Calculated properties

Formula & Symmetry & Case & Theory & Result \\
\hline
trigonal Mg$_2$Al$_2$Te$_4$Se & #164 & -1% [1-100] uniaxial strain & HSE06+D3 & calculated direct gap E$_g$,dir 1.727 eV; energy difference ΔE with respect to the unstrained lattice 0.610 meV/atom; uniaxial stress (+ tensile, − compressive) -0.647 GPa \\
monoclinic Sr$_2$TaNbF$_{14}$ & #6 & +0.75% (001) biaxial strain & HSE06 hybrid DFT & calculated direct gap E$_g$,dir 6.988 eV \\
BaAl2Se2Te2 & Cccm & - & DFT-LDA & calculated direct gap E$_g$,dir 2.407 eV \\
orthorhombic La$_2$Y$_2$O$_4$TeSe & #38 & -1% (001) biaxial strain & GAM & calculated direct gap E$_g$,dir 1.841 eV \\